Q: What does BEEF-vdW on rev-vdW-DF2 geometries give for an ordered monolayer of the phosphonic acid C18H39O3P (R-PO(OH)2 → RPO3H* + ½ H2, R = octadecyl) on Ir(111) (clean surface) (Γ = 3.93 molecules nm⁻², 1/cell) (remark: not checked against measurements; a thicker slab probably binds a little more strongly)?
A: The average reaction energy per adsorbate (uncoated surface and gas as reference, negative = favourable) is -1.98 eV.

Q: What does harmonic transition-state theory on rev-vdW-DF2 give for the bond-breaking step CH$_{3}$CH$_{2}$I* → C$_{2}$H$_{5}$* + I* on iodine-precovered molybdenum (110), 5.3 I nm⁻² (periodic surface cell of 1.12 square nanometres) (remark: this method missed its lab check on clean surfaces' barriers; the layer rearranges into a higher form than its reference, and a lower one may exist)?
A: The log10 of the site-normalized backward rate constant in s⁻¹ at unit coverages, 300 °C is -0.1.